HfTiS4 in #15, 2D slab, 2 layers
functional: PBE+D3(BJ)
remark: doubtful
electron effective mass: 0.56 m0

Li3PSe2S2 in Fmm2
functional: DFT-LDA
electron effective mass: 1.29 m0